* unsupported (011) nanosheet comprising 8 cationic layers of orthorhombic Pca21-ZrO2, polar axis c, with 1 HCl taken up on each face per 38 Å² cell: r2SCAN+rVV10 (remark: not checked against measurements; it may have no barrier to the lower form; only metastable) expansion (+) or contraction (−) of the 1–2 cation layer spacing relative to bulk (numbering starts at the face the polarization points toward) -17.9 %, expansion (+) or contraction (−) of the 2–3 cation layer spacing relative to bulk (numbering starts at the face the polarization points toward) 10.5 %, expansion (+) or contraction (−) of the 3–4 cation layer spacing relative to bulk (numbering starts at the face the polarization points toward) -3.3 %, expansion (+) or contraction (−) of the 4–5 cation layer spacing relative to bulk (numbering starts at the face the polarization points toward) 5.3 %, expansion (+) or contraction (−) of the 5–6 cation layer spacing relative to bulk (numbering starts at the face the polarization points toward) -4.8 %, expansion (+) or contraction (−) of the 6–7 cation layer spacing relative to bulk (numbering starts at the face the polarization points toward) 7.8 %
* single Pd adatom on a monolayer of Pd adopting the in-plane lattice of Mo(110): r2SCAN+rVV10 (remark: this method missed its lab check on metal adatoms; the added element's arrangement is assumed) energy change on adsorbing an isolated atom on the surface (negative if bound) -3.364 eV
* a-HfO2/1L-MoS2 heterostructure, O atom (bonded to 4 Hf at 2.06 to 2.30 Å; 5.9 Å into the amorphous HfO2 from the interface) in a stack: r2SCAN ΔSCF on HSE06+D3(BJ) geometries (remark: atoms' shifts narrowly missed their lab check; one small model of the interface) O 1s binding energy shift relative to the average inside the amorphous HfO2 0.29 eV
* the gas-phase protolysis NbF5 + HCl → NbClF4 + HF: ωB97X-D3(BJ) length of the first reactant's niobium–fluorine bond undergoing reaction 1.87 Å, Nb–F Mayer bond order in the first reactant (reacting bond) 0.93, Hirshfeld atomic charge on niobium in reactant 1 1.16 e, length of the reacting H–Cl bond in the second reactant 1.28 Å, Mayer bond index for the H-Cl bond that reacts in the second reactant 0.99